First-principles data

crystal	symmetry	case	method	result
4H-SiC	P63mc	Gd on Si's site, 4H polytype, quasi-cubic (k) Si site, charge -1	DFT (r2SCAN)	minimum principal value of the onsite force-constant tensor Φ_ii of the gadolinium atom 21.4 eV/Å²; intermediate principal value of the onsite force-constant tensor Φ_ii of the gadolinium atom 23.5 eV/Å²; largest eigenvalue of the on-site force-constant matrix of Gd 23.5 eV/Å²
zinc-blende InP	F-43m	Gd on In's site, neutral	DFT-PBEsol	onsite force constant Φ_ii of the gadolinium atom along any direction 9.8 eV/Å²